formula; space group; system; theory; defect's formation energy in mid-gap, under the growth that favours it [eV]
gamma-TeO2; P212121; interstitial H; the study of a defect (r2SCAN, against HSE06's band edges); 0.50